compound & symmetry & case & functional & remark & result & experiment \\
\hline
Sc4Sn2S7N & Immm & far pair & SCAN & doubtful: the average over energy may be far from the value at the Fermi level itself, and can even change the other way & average DOS within approximately ±0.4 eV of the Fermi level 0.231 states/eV per atom & - \\
AlCr$_3$ & #223 & In substituting for Al (InAl), 25% In & DFT (LDA) & - & average DOS within approximately ±0.4 eV of the Fermi level 0.693 states/eV per atom & - \\
AuGa & - & (10-10) film, about 10 Å thick, with Si for the outermost Ga & DFT-PBEsol & - & ⟨d$_{NN}$⟩ 2.574 Å; out-of-plane distance between the outermost atoms 8.203 Å; distance from a substituent to the closest unsubstituted atom of the slab 2.528 Å & - \\
CdCl$_2$SSn & #63 & - & r²SCAN+rVV10 & - & theoretical largest gap near E$_F$ 2.830 eV; theoretical HOMO-LUMO gap 2.830 eV & CdCl2SSn (orthorhombic): band gap = 2.87 eV \\